Computed values

Compound, Case, Method, Remark, Gallium-71 quadrupolar coupling C_Q [MHz], ηQ
amorphous In-Ga oxide (In:Ga = 1:2), "Ga atom (bonded to 5 O; 3.88 Å from the defect) at an O vacancy (charge +2; the missing O was bonded to 1 In and 2 Ga; nearest metals Ga at 1.7 Å, Ga at 2.0 Å, In at 2.5 Å, Ga at 3.0 Å and Ga at 3.0 Å)", r2SCAN, such values missed their lab check; a learned potential made the glass, -10.2, 0.78